vacant O site with chlorine introduced, located close to where amorphous Al2O3 meets the (001) face of bixbyite In2O3, 5.2 Å into the amorphous Al2O3 from interface 1 by HISS (remark: one site in one model; shallow levels aren't counted) -> stable charge across the gap of bixbyite In2O3 1 e